DFT results

We ran r2SCAN disordered spins on VO2 (P42nm) (transition: Curie) and found that its TC^MFA (disordered spins) is 872 K.